First-principles data

- tetragonal ordered Mg₀.₂Cd₀.₈S in I4̄, No. 82, point defect V_{Cd}: HSE06 (remark: further charges may be stable) transition level above valence band (+4/+2) 0.05 eV, transition level below conduction band (+4/+2) 2.54 eV, transition level above valence band (+2/0) 0.85 eV, transition level below conduction band (+2/0) 1.74 eV, transition level above valence band (0/-2) 1.30 eV, transition level below conduction band (0/-2) 1.29 eV
- triclinic Ge₇Si₂₅ in P1, No. 1, point defect Al_{Ge}, site at 1.0 0.99 0.25, multiplicity 1, Wyckoff letter a: DD-RSH-CAM transition level above valence band (0/-1) 0.03 eV, transition level below conduction band (0/-1) 0.97 eV
- δ-tungsten trioxide, point defect C_{O}, 2i position, fractional coordinates 0.22, 0.03, 1.01: HSE06 (remark: further charges may be stable) transition level above valence band (+4/+3) 2.82 eV, transition level below conduction band (+4/+3) 0.15 eV, transition level above valence band (+3/+2) 2.89 eV, transition level below conduction band (+3/+2) 0.08 eV, transition level above valence band (+2/+1) 2.93 eV, transition level below conduction band (+2/+1) 0.04 eV
- orthorhombic CuInHfS₄ in Imma, No. 74, point defect In_{Hf}: DD-RSH-CAM transition level above valence band (0/-1) 0.02 eV, transition level below conduction band (0/-1) 1.63 eV